Computed values

WTi₂SiC₄ (112̄0) (P3m1, trigonal), 6.5 Å thick
functional: r2SCAN
calculated electronic band gap: 0.3 eV

Sr₂ZnPAs, (100)-oriented slab, thickness: approx. 14 Å, indexing: ordered cell, substitution: Bi for outermost P
functional: HSE12+SOC
calculated electronic band gap: 0.0 eV